Computed values

TiRuNi₂Ge₂ in P4mm, No. 99 | r²SCAN | volume: 13.4 Å³ per atom
TaNb₂VN₄ in Pmm2, No. 25 | PET-MAD-S 1.6 (machine-learned potential) | volume: 10.3 Å³ per atom
C16H10ZnN4O2 in P-1, -1.2% uniaxial strain along [100] | rVV10 (remark: doubtful: the cell isn't fully relaxed) | mean electron mass: 5.29 electron masses
AlBN₂ in R3m, No. 160 | TASK | mean electron mass: 0.40 electron masses
Sn in Cmcm | r²SCAN (remark: doubtful: the gap is so narrow that the bands may be crossed or inverted) | calculated band gap: 0.12 eV [lab value: Sn (α, Fd-3m): band gap 0.0 eV (0 K)]
MgTa₂S₄ in Imm2, No. 44 | PBEsol | volume: 18.0 Å³ per atom
CsK5P2 in P3m1, on the lattice of RbK5P2 | r2SCAN-L | mean electron mass: 0.19 electron masses
FeRu₄In₅ in P4/mmm, No. 123, at 10 GPa | PBEsol | calculated band gap: 0.00 eV
KGaSiS₄ in C2, No. 5 | HSE12s (remark: doubtful: it includes the strain energy of another functional's geometry) | energy relative to the I-4 order with 100% unlike pairs: 30.83 meV/atom
Ti₂Ru₃Ni₂Al₃ in P4mm, No. 99 | PBEsol+SOC | density of states within about 0.2 eV of the Fermi level: 0.376 states/eV per atom
ZrCoNi in Cmcm | EAM (force field) (remark: without LO-TO splitting) | top optical phonon: 316 cm⁻¹
coesite (SiO₂) in C2/c, No. 15 | N12 | mean electron mass: 0.51 electron masses [lab value: SiO2 (amorphous): electron mass 0.5 m_e (film, tunnelling effective mass, thermally grown thin oxide, Fowler-Nordheim tunnelling)]
Cd4Hg2S5Se in P3m1 | mBJ | hole mass (harmonic mean over directions): 0.426 m_e
Rh₇Ag in Fm-3m, No. 225, biaxially strained by -1.2% in the (001) plane | HSE06 | volume: 13.8 Å³ per atom
hexagonal WSi₂ in P6₂22, No. 180, -1% uniaxial strain parallel to [0001] | M06-2X | calculated band gap: 2.56 eV [lab value: WSi2 (hexagonal, P6222): band gap 0.4 eV (film, from temperature dependence of resistivity, resistivity versus temperature)]
GaBN2 in P-4m2, -1% uniaxial strain along [110] | HSE06 (remark: doubtful: the result may have an error that comes from the set-up or the analysis) | hole mass (harmonic mean over directions): 0.582 m_e